Calculated properties

With PBEsol on HSE06 geometries, we obtain for an iron-for-silicon substitution in 4H-silicon carbide (4H polytype, charge -2, spin 2, on the hexagonal site of Si, about Cs symmetry, nucleus: Fe with 4 C at 2.04 to 2.05 Å, part of the defect and with the most spin) (remark: sensitive to the k-mesh) an integrated spin magnetization in the atom's Voronoi volume of 3.103 electrons.
With DD-PBE0 on HSE06 geometries, we obtain for a silicon-for-gallium substitution paired with a zinc antisite on the gallium site in InGaZnO₄ (IGZO) [P2/m] (Ga and Zn ordered in rows, charge +1, spin 1/2, about C1 symmetry, nucleus: Zn with 5 O at 1.95 to 2.17 Å, part of the defect, 2.15 Å from the atom with the most spin) an integrated spin magnetization in the atom's Voronoi volume of -0.004 electrons.
Calculations on a silicon-for-hafnium substitution in monoclinic hafnium dioxide (charge +1, spin 1/2, about C1 symmetry, nucleus: Hf with 7 O at 2.05 to 2.23 Å, 2.19 Å from the atom with the most spin) with r2SCAN on HSE06 geometries yield an integrated spin magnetization in the atom's Voronoi volume of -0.005 electrons.
With PBEsol on HSE06 geometries, we obtain for interstitial O in wurtzite GaN [P63mc] (charge -1, spin 1/2, about Cs symmetry, nucleus: Ga with 4 N at 1.83 to 1.97 Å, 1.83 Å from the atom with the most spin) (remark: this charge is never the stable one) an integrated spin magnetization in the atom's Voronoi volume of 0.000 electrons.
With PBEsol on HSE06 geometries, we obtain for substitutional carbon paired with substitutional zinc in Si (silicon) (charge -1, spin 1/2, about Cs symmetry, nucleus: Si with 4 Si at 2.35 to 2.36 Å, 3.88 Å from the atom with the most spin, mean of 2 alike) an integrated spin magnetization in the atom's Voronoi volume of 0.017 electrons.
Calculations on a silicon-for-zirconium substitution in monoclinic zirconium oxide (charge +1, spin 1/2, about C1 symmetry, nucleus: Si with 4 O at 1.62 to 1.70 Å, part of the defect, 3.35 Å from the atom with the most spin) with r2SCAN on HSE06 geometries yield an integrated spin magnetization in the atom's Voronoi volume of -0.001 electrons.
With DD-PBE0 on HSE06 geometries, we obtain for a zirconium vacancy in zircon-type ZrSiO₄ (charge +1, spin 1/2, about C1 symmetry, nucleus: Si with 4 O at 1.62 to 1.63 Å, 3.47 Å from the atom with the most spin) (remark: the state is in doubt) an integrated spin magnetization in the atom's Voronoi volume of 0.000 electrons.
With DD-PBE0 on HSE06 geometries, we obtain for an oxygen self-interstitial paired with an oxygen self-interstitial in alpha-quartz silicon dioxide (charge -1, spin 1/2, about C1 symmetry, nucleus: Si with 4 O at 1.61 to 1.62 Å, 2.92 Å from the atom with the most spin) an integrated spin magnetization in the atom's Voronoi volume of 0.000 electrons.
With DD-PBE0 on HSE06 geometries, we obtain for a titanium-for-silicon substitution paired with the hydrogen interstitial in beta-silicon nitride (charge 0, spin 1/2, about Cs symmetry, nucleus: Si with 4 N at 1.67 to 1.74 Å, 3.2 Å from the atom with the most spin) an integrated spin magnetization in the atom's Voronoi volume of 0.007 electrons.
Calculations on W on Ti's site in rutile TiO2 [P42/mnm] (charge +1, spin 1/2, about D2h symmetry, nucleus: Ti with 6 O at 1.94 to 2.00 Å, 3.6 Å from the atom with the most spin, mean of 4 alike) with PBEsol on HSE06 geometries yield an integrated spin magnetization in the atom's Voronoi volume of 0.025 electrons.
With HSE06 hybrid DFT, we obtain for an oxygen divacancy in hexagonal lanthanum(III) oxide [P3̄m1] (charge -2, spin 1, on the O site with 6 La at a mean 2.73 Å and the O site with 4 La at a mean 2.39 Å, about Cs symmetry, nucleus: La with 5 O at 2.35 to 2.88 Å, 3.81 Å from the atom with the most spin, mean of 2 alike) an integrated spin magnetization in the atom's Voronoi volume of 0.170 electrons, a PAW-sphere s spin population of the atom of 0.001 electrons, a local p-channel spin population (PAW-sphere projection) of 0.006 electrons, an atomic d spin population ρd (PAW sphere) of 0.060 electrons and a f-projected spin magnetization within the atom's PAW sphere of 0.008 electrons.
Calculations on a silicon vacancy in hafnon (hafnium orthosilicate) (charge -3, spin 1/2, about Cs symmetry, nucleus: Hf with 8 O at 1.91 to 2.35 Å, 4.5 Å from the atom with the most spin) with DD-PBE0 on HSE06 geometries (remark: this charge is never the stable one) yield an integrated spin magnetization in the atom's Voronoi volume of 0.001 electrons.